compound & space group & system & functional & distance between Sc and its 4 nearest As neighbours [Å] & stretching force constant between scandium and each of its 4 nearest arsenic atoms [eV/Å²] \\
\hline
zinc-blende InAs & F-43m & Sc on In's site, neutral & HSE06 hybrid DFT & 2.64 & 5.4 \\